formula & symmetry & method & result \\
\hline
rhombohedral Na1 Pa3 Rb4 Se8 & R-3m & r2SCAN+rVV10 shifted to the HSE06 gap & refractive index n (λ → ∞) 2.88; high-frequency dielectric constant ε∞ 8.31; n at 589 nm 2.41; long-wavelength birefringence 0.956; Δn at 589 nm 0.111; threshold energy for direct absorption of 1 per micrometer 0.34 eV \\
monoclinic Cl6 Cs1 Mn1 Ni1 & C2 & r2SCAN+U+rVV10 & conduction-band effective mass 8.20 m_e \\
orthorhombic Ag1 Cl4 K1 Na2 & Cmcm & hybrid DFT (HSE06) & calculated Eg 4.67 eV \\
orthorhombic Co3 Ge5 Y2 & Ibam & DFT (r2SCAN) & net magnetic moment μ 0.09 Bohr magnetons per atom \\
monoclinic Ba2 Bi2 In2 P1 & C2/m & r2SCAN+rVV10 & EFG tensor eigenvalue Vzz for Ba 2.70 ×10²¹ V/m²; Ba-site field-gradient asymmetry parameter 0.33; magnitude of CQ(Ba) 15.4 MHz; highest pure quadrupole resonance frequency of barium 7.86 MHz; EFG tensor eigenvalue Vzz for In -4.52 ×10²¹ V/m²; In-site field-gradient asymmetry parameter 0.22 \\
orthorhombic Cs1 Na5 Te3 & Cmcm & r2SCAN+rVV10 & EFG tensor eigenvalue Vzz for Cs 4.61 ×10²¹ V/m²; Cs-site field-gradient asymmetry parameter 0.40; magnitude of CQ(Cs) 0.382 MHz; highest pure quadrupole resonance frequency of cesium 0.081 MHz \\
monoclinic Na1 Np1 O7 P2 & C2 & DFT (r2SCAN) & Np atomic magnetic moment μ(Np) 3.44 μ_B \\
monoclinic Ca2 Ni2 Si1 & C2/c & DFT (r2SCAN) & average net Bader charge per Ca atom 1.31 e; average net Bader charge per Ni atom -1.01 e; average net Bader charge per Si atom -0.59 e \\